Calculated properties

According to PBEsol on HSE06 geometries, a substitutional nickel impurity (NiSi) in diamond cubic Si (charge -1, spin 1/2, about Cs symmetry, nucleus: Si with 4 Si at 2.35 to 2.36 Å, 3.85 Å from the atom with the most spin, mean of 2 alike) (remark: not the lowest state that a search found; the ground state is unsure) has a net spin on the atom (in its Voronoi cell) of 0.037 electrons.